Simulation summary

With PBE0@PBE, we obtain for WZ AlAs (uniaxial ε_[0001] = +2%, ε_⊥ = 0) a calculated smallest direct gap of 3.142 eV. Experiment gives unstrained AlAs (F-43m) a smallest direct gap of 2.9 eV (300 K).

With DD-RSH-CAM, we obtain for C12H12S4 in P2_1/c (at p = 6 GPa) a calculated smallest direct gap of 2.377 eV.